Simulation summary

We ran PET-OMat-S+D3(BJ) (machine-learned potential) on Hf2Sn3S4Se6 (P3m1) and found that its lowest optical-branch frequency at the BZ center (negative for an imaginary mode) is 10.09 cm^-1.